{"formula": "YSc2Zn", "sg": "P4/mmm, No. 123", "case": "neutral Y on the Zn site, vs. pure elements, 32 atoms/cell", "xc": "DFT-r2SCAN", "defect formation enthalpy ΔH_f [eV]": 1.86}
{"formula": "Co4AgSe8", "sg": "I-4m2, No. 119", "case": "neutral Se self-interstitial, vs. pure elements, 26 atoms/cell", "xc": "DFT-PBEsol", "defect formation enthalpy ΔH_f [eV]": 0.73}
{"formula": "Cr8Rh", "sg": "I4/mmm, No. 139", "case": "neutral N at an interstitial site, in the rhodium-rich limit, using a cell of 27 atoms", "xc": "DFT-PBEsol", "defect formation enthalpy ΔH_f [eV]": -0.52}
{"formula": "ordered Sn0.125Ge0.875Se0.875Te0.125", "sg": "Pm, No. 6", "case": "neutral Cu at an interstitial site, vs. pure elements, 32 atoms/cell", "xc": "MACE-MPA-0 (machine-learned potential)", "remark": "doubtful: it includes the strain energy of another functional's geometry", "defect formation enthalpy ΔH_f [eV]": 0.48}
{"formula": "ordered InP0.5As0.5", "sg": "P3m1, No. 156", "case": "neutral P monovacancy (site 3 of 4), vs. pure elements, 48 atoms/cell", "xc": "DFT-HSE06", "remark": "doubtful: it includes the strain energy of another functional's geometry", "defect formation enthalpy ΔH_f [eV]": 3.04}
{"formula": "Ba2Cu4SnGe3", "sg": "P-4m2", "case": "neutral Ge vacancy (4-fold site), 30-atom cell, from the pure elements", "xc": "DFT-r2SCAN", "defect formation enthalpy ΔH_f [eV]": 0.78}
{"formula": "MnO (manganese(II) oxide)", "sg": "R-3m, No. 166", "case": "neutral O monovacancy, 28-atom supercell at -3.6% equibiaxial strain parallel to (0001), O-rich growth conditions", "xc": "DFT-r2SCAN", "remark": "doubtful: it includes the strain energy of another functional's geometry", "defect formation enthalpy ΔH_f [eV]": 4.70}
{"formula": "La2RuPt3As4", "sg": "P-4m2, No. 115", "case": "neutral La on the Pt site (4-fold site), vs. pure elements, 30 atoms/cell", "xc": "DFT-PBEsol", "defect formation enthalpy ΔH_f [eV]": 1.85}
{"formula": "Rh4CuZn3", "sg": "I4/mmm, No. 139", "case": "neutral Zn monovacancy (site 2 of 2), vs. pure elements, 32 atoms/cell", "xc": "DFT-r2SCAN", "defect formation enthalpy ΔH_f [eV]": 2.89}
{"formula": "Co2Pt", "sg": "I4/mmm, No. 139", "case": "neutral Pt on the Co site, in the platinum-rich limit, using a cell of 27 atoms", "xc": "DFT-PBEsol", "defect formation enthalpy ΔH_f [eV]": -0.12}
{"formula": "NiTl2OsO6", "sg": "Fm-3m, No. 225", "case": "neutral Tl monovacancy, vs. pure elements, 40 atoms/cell", "xc": "SOGGA", "remark": "not the ground state; doubtful: it includes the strain energy of another functional's geometry", "defect formation enthalpy ΔH_f [eV]": 1.80}
{"formula": "ScHfIrPd", "sg": "F-43m", "case": "neutral Hf-on-Pd antisite, 32-atom cell, from the pure elements", "xc": "PET-MAD-S 1.6 (machine-learned potential)", "defect formation enthalpy ΔH_f [eV]": 2.12}
{"formula": "Tl3TaS3Se", "sg": "R3m", "case": "neutral Tl vacancy, 32-atom cell, from the pure elements", "xc": "PET-MAD-S 1.6 (machine-learned potential)", "defect formation enthalpy ΔH_f [eV]": 1.40}
{"formula": "Mn2FeB2", "sg": "P4/mbm, No. 127", "case": "neutral Mn monovacancy, vs. pure elements, 40 atoms/cell", "xc": "DFT-PBEsol", "defect formation enthalpy ΔH_f [eV]": 2.59}
{"formula": "In3Ga4Sb7", "sg": "I-4m2, No. 119", "case": "neutral Sb monovacancy (site 3 of 4), vs. pure elements, 28 atoms/cell", "xc": "r²SCAN+D3(BJ)", "defect formation enthalpy ΔH_f [eV]": 3.38}
{"formula": "Cu2ZnSiSe2Te2", "sg": "Fmm2, No. 42", "case": "neutral Se monovacancy, vs. pure elements, 32 atoms/cell", "xc": "DFT-PBEsol", "defect formation enthalpy ΔH_f [eV]": 2.61}
{"formula": "ordered In0.375Ga0.125Al0.5N", "sg": "P3m1, No. 156", "case": "neutral N monovacancy (site 4 of 8), vs. pure elements, 48 atoms/cell", "xc": "DFT-PBEsol", "defect formation enthalpy ΔH_f [eV]": 0.86}
{"formula": "Sc5AlN6", "sg": "Pmmm, No. 47", "case": "neutral Sc monovacancy (site 3 of 3), vs. pure elements, 48 atoms/cell", "xc": "PET-OMat-S (machine-learned potential)", "defect formation enthalpy ΔH_f [eV]": 9.06}
{"formula": "ordered Cd0.5Zn0.5Te", "sg": "R3m, No. 160", "case": "neutral Te self-interstitial, 28-atom supercell under -3% (0001) biaxial strain ({111} of the parent cubic lattice), pure-element chemical potentials", "xc": "MACE-MPA-0 (machine-learned potential)", "defect formation enthalpy ΔH_f [eV]": 1.82}
{"formula": "SrGeF6 (strontium hexafluorogermanate)", "sg": "R-3, No. 148", "case": "neutral Cu at an interstitial site, vs. pure elements, 32 atoms/cell", "xc": "DFT-PBEsol", "defect formation enthalpy ΔH_f [eV]": 2.97}
{"formula": "TiTa3V8", "sg": "P3m1, No. 156", "case": "neutral vanadium on the Ta site (next to 3 Ta, 1 Ti and 12 V), vs. pure elements, 36 atoms/cell", "xc": "DFT-HSE06", "remark": "doubtful: it includes the strain energy of another functional's geometry", "defect formation enthalpy ΔH_f [eV]": 0.91}
{"formula": "YNbSn", "sg": "P4/nmm, No. 129", "case": "neutral Nb on the Y site, vs. pure elements, 24 atoms/cell", "xc": "r²SCAN+D3(BJ)-ATM", "defect formation enthalpy ΔH_f [eV]": 1.78}
{"formula": "TaRh6Pt5", "sg": "Cmmm, No. 65", "case": "neutral Rh monovacancy (next to 7 Pt, 4 Rh and 1 Ta), vs. pure elements, 36 atoms/cell", "xc": "OFR2", "remark": "doubtful: it includes the strain energy of another functional's geometry", "defect formation enthalpy ΔH_f [eV]": 1.77}
{"formula": "Cs2Hg3Se4", "sg": "C2/m, No. 12", "case": "neutral Se on the Hg site (next to 2 Se), vs. pure elements, 36 atoms/cell", "xc": "DFT (LDA)", "remark": "doubtful: it includes the strain energy of another functional's geometry", "defect formation enthalpy ΔH_f [eV]": 1.12}